transition-state theory on HSE06-D3(BJ)//r2SCAN+rVV10 with a ωB97M-V cluster correction gives the etch step (*Si)(*SiF)SiF2 + HF(g) → (*Si)SiF3 + *SiHF (HF breaking the Si-Si chain bond; once the site has reacted with 1 F2) on Si(110), with one F on each top Si atom (1.25 nm² cell) (remark: r2SCAN+rVV10 missed its lab check on barriers) a base-10 logarithm of the reaction rate in s⁻¹ per unoccupied site, starting from the gaseous reactant at 1 Torr and 25 °C of -21.3, a base-10 logarithm of the reaction rate in s⁻¹ per unoccupied site, starting from the gaseous reactant at 1 Torr and 250 °C of -11.1, a base-10 logarithm of the reaction rate in s⁻¹ per unoccupied site, starting from the gaseous reactant at 1 Torr and 600 °C of -5.6, a log base 10 of the per-second reaction rate constant of the adsorbed species at 25 °C of -15.8 and a log base 10 of the per-second reaction rate constant of the adsorbed species at 250 °C of -4.0.